First-principles data

ordered Hf₀.₅Zr₀.₅O₂ (space group Pc), complex of Y replacing Zr and the O vacancy, polar orthorhombic phase, Hf and Zr in alternate (001) planes, charge +2, spin 1/2, on the O site with 1 Hf and 2 Zr at a mean 2.11 Å, about C1 symmetry, nucleus: Zr with 7 O at 2.02 to 2.27 Å, 3.07 Å from the atom with the most spin by r2SCAN on HSE06 geometries → quadrupole coupling eQVzz/h of ⁹¹Zr -20.8 MHz, net spin on the atom (in its Voronoi cell) -0.007 electrons
monoclinic ZrO₂ (space group P2₁/c), Ba replacing Zr, charge -1, spin 1/2, about C1 symmetry, nucleus: Zr with 7 O at 1.99 to 2.36 Å, 2.29 Å from the atom with the most spin by HSE06 (remark: this charge is never the stable one) → quadrupole coupling eQVzz/h of ⁹¹Zr -45.2 MHz, field-gradient asymmetry η 0.12, net spin on the atom (in its Voronoi cell) -0.014 electrons, net s spin on the atom (in its PAW sphere) -0.003 electrons, net p spin on the atom (in its PAW sphere) -0.001 electrons, net d spin on the atom (in its PAW sphere) -0.010 electrons